{"compound": "hexagonal La₃CuIn₃Ge₂", "space_group": "P6̄2m", "method": "DFT (r2SCAN)", "energy of formation [eV per atom]": -0.71}
{"compound": "hexagonal Sc₂AgAl₃", "space_group": "P6̄m2", "method": "DFT (r2SCAN)", "shear modulus [GPa]": 60.6, "Young's modulus [GPa]": 148, "Poisson ratio": 0.22, "density [g/cm³]": 4.18, "hydrostatic bulk modulus [GPa]": 87.2, "universal anisotropy index": 0.24}
{"compound": "tetragonal La₂Ir₃PdSn₄", "space_group": "P4̄m2", "method": "DFT (r2SCAN)", "states at the Fermi level per eV per atom of its element (La 5d)": 0.77, "states at the Fermi level per eV per atom of its element (La 4f)": 0.086, "states at the Fermi level per eV per atom of its element (Ir 5d)": 0.64, "states at the Fermi level per eV per atom of its element (Pd 4d)": 0.38, "states at the Fermi level per eV per atom of its element (Sn 5s)": 0.049, "states at the Fermi level per eV per atom of its element (Sn 5p)": 0.41}
{"compound": "Eu2ZnP2", "space_group": "Cmc21", "system": "151Eu Mössbauer spectrum", "method": "DFT (r2SCAN)", "mean isomer shift against EuF3 [mm/s]": -9.3}
{"compound": "In7Cl9", "space_group": "Pa-3", "method": "r2SCAN+rVV10", "energy above hull [meV/atom]": 0.0, "cohesive energy [eV/atom]": 3.03, "density [g/cm³]": 4.26}
{"compound": "BaCo2O4", "space_group": "Pmmn", "method": "r2SCAN+U", "distance to the next valence band [eV]": 0.00}
{"compound": "Ba3SrPd", "space_group": "Pm-3m", "method": "DFT (r2SCAN)", "calculated band gap [eV]": 0.00}
{"compound": "Sr4IrZn", "space_group": "C2/c", "method": "DFT (r2SCAN)", "states at the Fermi level [per eV per atom]": 0.61}
{"compound": "tetragonal Ti₂IrPd₂PtAl₂", "space_group": "P4̄m2", "method": "DFT (r2SCAN)", "quadrupole coupling size (Al) [MHz]": 1.34, "highest NQR line (Al) [MHz]": 0.384}
{"compound": "MgZrAl2", "space_group": "P4/mmm", "method": "DFT (r2SCAN)", "colour CIELAB (L*)": 79, "colour CIELAB (a*)": -2, "colour CIELAB (b*)": 5, "colour CIELAB (C*)": 5}
{"compound": "Cs3GdV2O8", "space_group": "P-3m1", "method": "r2SCAN shifted to the HSE06 gap", "onset of direct absorption at 1 per μm [eV]": 5.04, "calculated onset above band gap [eV]": 0.15, "onset of direct absorption at 10 per μm [eV]": 5.26, "direct absorption at 589 nm [per μm]": 0.00, "efficiency of an ideal solar cell 0.5 μm thick by direct absorption [%]": 0.0}
{"compound": "monoclinic CaNp(PO₄)₂", "space_group": "C2", "method": "DFT (r2SCAN)", "effective density of valence states at 300 K [per cm³]": 1.1e+21, "distance to the next valence band of its spin [eV]": 0.08, "distance to the valence top of the other spin [eV]": 0.89}
{"compound": "tetragonal Hf₂PdAu₃", "space_group": "P4mm", "method": "DFT (r2SCAN)", "energy of formation [eV per atom]": -0.72}
{"compound": "tetragonal ScRu₂Be₂", "space_group": "P4/mbm", "method": "DFT (r2SCAN)", "field gradient Vzz (Sc) [×10²¹ V/m²]": 1.15, "field gradient's asymmetry (Sc)": 0.00, "quadrupole coupling size (Sc) [MHz]": 6.12, "highest NQR line (Sc) [MHz]": 1.31, "field gradient Vzz (Ru) [×10²¹ V/m²]": -8.08, "field gradient's asymmetry (Ru)": 0.55}
{"compound": "orthorhombic Ti₆InSn", "space_group": "Amm2", "method": "DFT (r2SCAN)", "mean Bader charge (Ti) [e]": 0.55, "mean Bader charge (In) [e]": -1.53, "mean Bader charge (Sn) [e]": -1.76}
{"compound": "cubic V₆SiSb", "space_group": "Pm3̄", "method": "DFT (r2SCAN)", "energy of formation [eV per atom]": -0.37}
{"compound": "SrAlF6", "space_group": "R-3m", "method": "DFT (r2SCAN)", "absorption of a small sphere in water (400 to 700 nm) [μm²/μm³]": 3.3, "absorption of a small sphere in water (700 to 1350 nm) [μm²/μm³]": 20}
{"compound": "monoclinic LaAsO", "space_group": "P2₁/m", "method": "DFT (r2SCAN)", "nearest neighbours (La–O) [Å]": 2.38, "nearest neighbours (As–As) [Å]": 2.48}
{"compound": "monoclinic CsCu₂Sc₃Te₆", "space_group": "C2/m", "method": "r2SCAN+rVV10", "elastic constant (C44) [GPa]": 19.8, "elastic constant (C55) [GPa]": 23.2, "elastic constant (C66) [GPa]": 25.1, "elastic constant (C15) [GPa]": 2.6, "elastic constant (C25) [GPa]": 2.5, "elastic constant (C35) [GPa]": -1.5}
{"compound": "orthorhombic YZrFe₁₀", "space_group": "Pmmm", "method": "DFT (r2SCAN)", "energy of formation [eV per atom]": -0.01}
{"compound": "hexagonal ThRu₃B₂", "space_group": "P6/mmm", "system": "99Ru Mössbauer parameters", "method": "DFT (r2SCAN)", "isomer shift against Ru metal (Ru) [mm/s]": -0.19, "quadrupole coupling (Ru) [mm/s]": -0.57, "field gradient Vzz (Ru) [×10²¹ V/m²]": -7.36, "field gradient's asymmetry (Ru)": 0.22}
{"compound": "hexagonal Zr₅GaBi₃", "space_group": "P6₃/mcm", "method": "DFT (r2SCAN)", "permittivity at 633 nm (ε1)": 0.20, "permittivity at 633 nm (ε2)": 20}
{"compound": "Ca4Pd3", "space_group": "R-3m", "method": "DFT (r2SCAN)", "states at the Fermi level [per eV per atom]": 0.44}
{"compound": "hexagonal AgAu₆Zn₂", "space_group": "P6̄2m", "method": "DFT (r2SCAN)", "mean Bader basin volume (Ag) [Å³]": 15.1, "mean Bader basin volume (Au) [Å³]": 18.6, "mean Bader basin volume (Zn) [Å³]": 11.9}